DFT results

[r2SCAN+rVV10] pristine p(2×2)-reconstructed Si0.5Ge0.5(100) slab with tilted dimers after Cl adsorption at 3.3 per nm², surface unit cell of 1.23 nm² (remark: one random arrangement of the alloy; this method missed its lab check on level shifts): valence band maximum of the slab's upper half relative to vacuum = -5.83 eV, CBM of the slab's upper half vs. vacuum = -5.28 eV